Calculated properties

r²SCAN predicts that a Mg atom occupying a B lattice site paired with H in an interstitial position in cubic boron nitride (BN) [F-43m, #216] (charge -2) has a mean Bader charge on 3 B atoms at 3.2 Å from the defect centre of 2.20 e and a Bader partial charge q on one nitrogen atom lying 3.6 Å from the defect center of -2.16 e.